## H_i near the amorphous SiO2/amorphous InGaZnO4 interface, model 2, 0.6 Å into the amorphous InGaZnO4 from interface 1, bonded to 1 O at charge +1, bonded to 1 In + 1 Zn at charge -1
hybrid DFT (HSE06) results
remark: one site in one model; one charge is only metastable; the glass itself may hold the carrier; includes a wider rearrangement of the stack; this method missed its lab check
transition level above valence band of amorphous InGaZnO4 (+1/-1): 3.25 eV
transition level below conduction band of amorphous InGaZnO4 (+1/-1): -0.62 eV
transition level above valence band of amorphous SiO2 (+1/-1): 4.71 eV
transition level below conduction band of amorphous SiO2 (+1/-1): 2.76 eV

## interstitial H atom in the vicinity of the a-Al2O3/a-InGaZnO4 interface, 2.2 Å into the amorphous InGaZnO4 from interface 2, bonded to 1 O at charge +1, bonded to 1 In at charge -1
HISS results
remark: one site in one model; one charge is only metastable; the glass itself may hold the carrier; the same calculation in HSE06 missed its lab check
transition level above valence band of amorphous InGaZnO4 (+1/-1): 4.02 eV